formula  system  theory  remark  result
sinoite (disilicon dinitride oxide)  nitrogen–fluorine defect pair (NO–FO), in its lowest form at each charge  HSE06  the supercell may bias an open shell's anisotropy; not checked against measurements  transition level above the valence band top at a hydrostatic volume change of -1.5% (+1/0) 1.454 eV; transition level above the valence band top at a hydrostatic volume change of +1.5% (+1/0) 1.419 eV; transition level above the valence band top at -2% biaxial strain in the (001) plane (+1/0) 1.541 eV; transition level above the valence band top at +2% biaxial strain in the (001) plane (+1/0) 1.375 eV; transition level above the valence band top at -1% strain under uniaxial stress along [100] (+1/0) 1.497 eV; transition level above the valence band top at +1% strain under uniaxial stress along [100] (+1/0) 1.370 eV
Cl-terminated m-HfO$_{2}$($\bar{1}$11) (9.2 Cl nm⁻²)  ligand transfer Cl* + Zn(C2H5)2 → C2H5* + ZnCl(C2H5), which hands C2H5 to a top Hf atom (originally bonded to 4 O and 3 Cl), 1.31 nm² cell  ωB97M-V//r2SCAN+rVV10  not checked against measurements; includes the strain of a crowded layer  reaction energy (from the separated reactants to the separated products, in the surface's lowest form found) 0.36 eV